First-principles data

| Crystal | Space group | Case | Method | Remark | Surface energy γ [J/m2] |
|---|---|---|---|---|---|
| thallium indium fluoride (TlInF3) | C2/m, monoclinic | (010) face, 4.4-Å-thick slab | r2SCAN | - | 0.3 |
| B3N2As(100) | I-4m2, tetragonal | 4.2-Å-thick slab | PBEsol | - | 1.1 |
| Ag-Cu-Al compound Ag3Cu2Al3 | P3m1, trigonal | (11-20) face, 4.3-Å-thick slab | EAM (force field) | - | 1.3 |
| CuBiO3 | Pnma | (100) surface, 9.9 Å film | PBEsol | - | 0.4 |
| In4P2AsSb(11-20) | P3m1, trigonal | 6.4-Å-thick slab | r²SCAN+SOC | doubtful: it includes the strain energy of another functional's geometry | 0.5 |
| K2NaSbO4 | I-4 | (100) surface, 12.2 Å film | LDA | doubtful: it includes the strain energy of another functional's geometry | 0.4 |
| copper iron sulfide (CuFe2S3) | Pnma, orthorhombic | (010) face, 4.8-Å-thick slab | LDA | doubtful: it includes the strain energy of another functional's geometry | 1.1 |
| alpha″-Fe8N(101) | - | 8.3-Å-thick slab | HSE06 | doubtful: it includes the strain energy of another functional's geometry | 2.2 |
| cesium hexachloroplumbate(IV) (Cs2PbCl6) | P-3m1, trigonal | (10-10) face, 12.6-Å-thick slab | PBEsol | - | 0.1 |
| lanthanum iron silicide (LaFe2Si) | R-3m, rhombohedral | (11-20) face, 6.1-Å-thick slab | PBEsol | - | 1.8 |
| Mn-Sn compound Mn3Sn | P63/mmc, hexagonal | (10-10) face, 9.3-Å-thick slab | HSE06 | doubtful: it includes the strain energy of another functional's geometry | 0.9 |
| rubidium potassium iodide (RbK2I3) | Immm, orthorhombic | (010) face, 10.7-Å-thick slab | vdW-DF3-opt1 | - | 0.2 |
| Ti-Nb-Ru compound Ti2NbRu3 | P4/mmm, tetragonal | (101) face, 8.7-Å-thick slab | BEEF-vdW | doubtful: it includes the strain energy of another functional's geometry | 2.8 |
| MgZnSi2O6(001) | C2/c, monoclinic | 9.9-Å-thick slab | HSE06 | - | 1.3 |
| Co-Pd-Au-Sn compound CoPdAu2Sn4 | C2/m, monoclinic | (010) face, 10.3-Å-thick slab | HSE06 | doubtful: it includes the strain energy of another functional's geometry | 1.0 |
| V9Ir | C2/m | (010) surface, 6.3 Å film | r2SCAN | - | 2.9 |
| Nb-Co-Cu compound Nb2Co3Cu | Ama2, orthorhombic | (010) face, 8.2-Å-thick slab | MACE-MPA-0 (machine-learned potential) | - | 2.2 |
| Ag2CdI4 | I-42m | (101) surface, 5.7 Å film | HSE06 | - | 0.1 |
| ordered Cd0.2Hg0.8Te(100) | Imm2, orthorhombic | 9.2-Å-thick slab | r2SCAN | doubtful: the cells may differ in a second way, such as a distortion that only some of them made, so their differences needn't come from the stated change | 0.2 |
| Pt-Al compound Pt3Al | Pm-3m, cubic | (311) face, 7.0-Å-thick slab | r²SCAN+rVV10 | - | 2.4 |
| Co-Ni-Cu compound Co2NiCu | R3m, rhombohedral | (11-20) face, 7.4-Å-thick slab | r2SCAN | doubtful: it includes the strain energy of another functional's geometry | 2.4 |
| Pd-Ag compound PdAg2 | Pnma, orthorhombic | (001) face, 18.1-Å-thick slab | HSE06 | doubtful: it includes the strain energy of another functional's geometry | 1.0 |
| Ta-Cr compound Ta12Cr | R-3m, rhombohedral | (10-11) face, 9.2-Å-thick slab | PET-MAD-S 1.6 (machine-learned potential) | - | 2.7 |
| titanium vanadium oxide (TiVO4) | C2221, orthorhombic | (110) face, 13.8-Å-thick slab | r²SCAN+D3(BJ) | doubtful: it includes the strain energy of another functional's geometry | 1.0 |
| La3Zn2Al | P4/mmm | (110) surface, 10.4 Å film | r2SCAN | - | 0.8 |
| nickel antimonide (Ni3Sb) | I4/mmm, tetragonal | (100) face, 5.5-Å-thick slab | r2SCAN | - | 1.8 |
| Y4Zr3O12 | R-3 | (10-11) surface, 9.6 Å film | r2SCAN | - | 1.4 |
| In5GaSb6 | C2 | (100) surface, 20.5 Å film | PBEsol | - | 0.5 |
| strontium gold phosphide (SrAuP) | P63/mmc, hexagonal | (11-20) face, 8.6-Å-thick slab | PET-OMat-S (machine-learned potential) | - | 0.7 |
| Y3Pt2Ni | P21/m | (100) surface, 10.9 Å film | r²SCAN+rVV10 | doubtful: it includes the strain energy of another functional's geometry | 1.4 |
| Sc3AsTe(010) | P21/m, monoclinic | 3.9-Å-thick slab | HSE06 | doubtful: it includes the strain energy of another functional's geometry | 1.0 |
| Ba-La-Rh compound Ba2LaRh | P4/nmm, tetragonal | (100) face, 12.3-Å-thick slab | r²SCAN+rVV10 | - | 0.7 |